First-principles data

Calculations on RuCu3Al3 (space group R3m) with HSE06 yield an average DOS within approximately ±0.2 eV of the Fermi level of 0.361 states/eV per atom.
Calculations on TiVSn2S8 (space group P-3m1) (-3.6% biaxial strain in the (0001) plane, other dimensions held) with HLE17 yield an average DOS within approximately ±0.4 eV of the Fermi level of 0.237 states/eV per atom, a spin polarisation of the electronic states near the Fermi level of 66.59 % and a highest spin moment of any atom of 1.815 μ_B.
Calculations on BaPbHf₂O₆ (space group Pmm2, orthorhombic) with HSE06 yield a calculated direct gap E_g,dir of 4.965 eV.
With r2SCAN, we obtain for Ba₂MgAgAl₄ (space group C2/m, monoclinic) an average DOS within approximately ±0.2 eV of the Fermi level of 0.592 states/eV per atom.
Calculations on CaPAsO₆ (space group P312, trigonal) (constrained to the CaSbAsO₆ lattice) with vdW-DF (remark: doubtful) yield a harmonic average of the effective mass of holes over crystal directions of 4.375 m₀.
Calculations on Na₂ScCrSe₄ (space group P2/m, monoclinic) (120-degree spiral spin configuration) with LDA yield a highest spin moment of any atom of 2.762 μ_B and an energy relative to the ferromagnetically initialized state of 7.962 meV per Cr atom.
Calculations on Sc₈Ru₂ZnCd (space group I4/mmm, tetragonal) with PBEsol yield a formation energy of -0.3 eV/atom.
With r2SCAN+D3(BJ)-ATM+SOC, we obtain for ordered C₂Te₀.₅S₂.₅ (space group Pc, monoclinic) (at 2 GPa) a calculated band gap E_g of 0.8 eV.